According to r2SCAN meta-GGA, Mo$_6$V$_2$Ti (#12) has a CIELAB lightness L* of 82, a CIE a* of -1, a b* (CIELAB color) of 3 and a CIELAB chroma C* of 3.
According to r2SCAN+rVV10, Cs3Bi3SnS8 (R-3m) has a formation energy from the elements of -0.8 eV atom⁻¹.
According to r2SCAN+rVV10 shifted to the HSE06 gap, Ga$_2$Rb$_2$As$_2$O (#12) has a refractive index extrapolated to infinite wavelength of 2.56, a high-frequency dielectric constant ε$_∞$ of 6.53, a refractive index at a wavelength of 589 nm of 2.97, a long-wavelength Δn of 0.503, a birefringence Δn at 589 nm of 0.913 and an E$_{onset}$ (direct absorption, α = 1/μm) of 2.07 eV.
At the r2SCAN meta-GGA level, ZnTiHf$_4$ (#123) shows an intraband plasma frequency of 3.09 eV, a square root of the mean-square Fermi velocity of 3.01 ×10⁵ m/s, a ρλ of 17.0 ×10⁻¹⁶ Ω m², a minimum plasma energy ħω_p of 2.67 eV, a plasma frequency along the direction where it is highest of 3.28 eV and a resistivity × MFP along the best axis of 14.7 ×10⁻¹⁶ Ω m².